Calculated properties

Formula; System; Functional; Remark; Ionization energy shift with respect to the bare film (referenced to the bulk band edge, average of both faces) [eV]
freestanding (010)-oriented ZrO2 thin film 4 cation layers thick, cut from the ferroelectric orthorhombic Pca2_1 phase; polar c axis, coverage of 2 H2O per 27 Å² on each face; r²SCAN+rVV10; "not checked against measurements; the bare film is only metastable; it may have no barrier to the lower form; sensitive to the arrangement of H; only metastable"; -0.42
a free-standing (101) film of 8 cation layers cut from polar orthorhombic (Pca21) Hf0.5Zr0.5O2; polar axis c, Hf and Zr in alternate planes, with 1 × (O replaced by N on the positive face and H⁺ added on the negative face) per 37 Å² cell; HSE06 on r²SCAN+rVV10 geometries; "not checked against measurements; the bare film is only metastable; sensitive to the arrangement of H"; -0.28
freestanding (111)-oriented HfO2 thin film 2 cation layers thick, cut from the ferroelectric orthorhombic Pca2_1 phase; polar axis ∥ c, surface O-to-F exchange (2 F per O) at a coverage of 4 exchanged O per 45 Å² on each face; one-shot HSE06 on r²SCAN+rVV10 orbitals and geometries; "not checked against measurements; it may have no barrier to the lower form; only metastable"; 2.70